Calculated properties

When As on Si's site next to interstitial N in diamond cubic Si [Fd-3m] (charge +1, spin 1/2, about C1 symmetry, nucleus: Si with 1 N at 1.74 Å and 3 Si at 2.29 to 2.63 Å, with the most spin) is calculated with r2SCAN on HSE06 geometries (remark: this charge is never the stable one), the integrated spin magnetization in the atom's Voronoi volume is 0.410 electrons.
When sulfur replacing oxygen in monoclinic HfO2 (charge +1, spin 1/2, on the O site with 3 Hf at a mean 2.08 Å, about C1 symmetry, nucleus: Hf with 6 O at 2.06 to 2.17 Å and 1 S at 2.44 Å, 2.44 Å from the atom with the most spin) is calculated with HSE06 (remark: this charge is never the stable one), the integrated spin magnetization in the atom's Voronoi volume is -0.002 electrons, the p-orbital spin population in the atom's PAW sphere is -0.001 electrons and the d contribution to the site's PAW-sphere spin magnetisation is -0.003 electrons.
We ran PBEsol on HSE06 geometries on a pair made of a native carbon interstitial and an interstitial oxygen atom in 4H-SiC [P63mc] (4H polytype, charge -1, spin 1/2, about Cs symmetry, nucleus: Si with 4 C at 1.82 to 1.93 Å and 1 O at 1.93 Å, 1.82 Å from the atom with the most spin) and found that its integrated spin magnetization in the atom's Voronoi volume is 0.027 electrons.
When a lattice vacancy in C [Fd-3m] (charge -1, spin 3/2, about Td symmetry, nucleus: C with 3 C at 1.50 Å, with the most spin, mean of 4 alike) is calculated with r2SCAN on HSE06 geometries, the integrated spin magnetization in the atom's Voronoi volume is 0.589 electrons.
We ran DD-PBE0 on HSE06 geometries on iron replacing silicon in alpha-quartz SiO2 [P3221] (charge 0, spin 2, about C2 symmetry, nucleus: Si with 4 O at 1.60 to 1.62 Å, 3.2 Å from the atom with the most spin, mean of 2 alike) and found that its integrated spin magnetization in the atom's Voronoi volume is 0.012 electrons.
When a gallium vacancy in InGaZnO4 [P2/m] (Ga and Zn ordered in rows, charge -2, spin 1/2, about Cs symmetry, nucleus: Zn with 4 O at 1.95 to 2.01 Å, 1.97 Å from the atom with the most spin, mean of 2 alike) is calculated with HSE06 (remark: this charge is never the stable one; a lower, rearranged state exists; the state is in doubt), the integrated spin magnetization in the atom's Voronoi volume is 0.007 electrons, the integrated s spin density inside the atomic PAW sphere is -0.004 electrons, the p-orbital spin population in the atom's PAW sphere is -0.005 electrons and the d contribution to the site's PAW-sphere spin magnetisation is 0.015 electrons.
We ran PBEsol on HSE06 geometries on antimony replacing silicon in β-Si3N4 (charge 0, spin 1/2, about Cs symmetry, nucleus: Si with 4 N at 1.71 to 1.74 Å, 5.89 Å from the atom with the most spin, mean of 2 alike) (remark: this charge is never the stable one) and found that its integrated spin magnetization in the atom's Voronoi volume is 0.004 electrons.
When an interstitial hydrogen atom in zinc-blende SiGe [F-43m] (an ordered alloy, charge 0, spin 1/2, about C3v symmetry, nucleus: H with 1 Si at 1.58 Å, part of the defect, 4.33 Å from the atom with the most spin) is calculated with DD-PBE0 on HSE06 geometries (remark: this charge is never the stable one; probably depends on the cell's size; sensitive to the k-mesh), the integrated spin magnetization in the atom's Voronoi volume is 0.026 electrons.
We ran DD-PBE0 on HSE06 geometries on titanium replacing silicon in sinoite (Si2N2O) (charge -1, spin 1/2, about C1 symmetry, nucleus: Si with 1 O at 1.63 Å and 3 N at 1.67 to 1.74 Å, 3.01 Å from the atom with the most spin) and found that its integrated spin magnetization in the atom's Voronoi volume is 0.009 electrons.
We ran r2SCAN on HSE06 geometries on interstitial In in zinc-blende InP [F-43m] (charge +2, spin 1/2, about Td symmetry, nucleus: P with 4 In at 2.55 Å, 10.55 Å from the atom with the most spin, mean of 12 alike) and found that its integrated spin magnetization in the atom's Voronoi volume is 0.004 electrons.
We ran DD-PBE0 on HSE06 geometries on a pair made of a tin vacancy and an interstitial hydrogen atom in cassiterite (SnO2) (charge -2, spin 1/2, about C1 symmetry, nucleus: Sn with 6 O at 1.94 to 2.13 Å, 2.1 Å from the atom with the most spin) and found that its integrated spin magnetization in the atom's Voronoi volume is -0.005 electrons.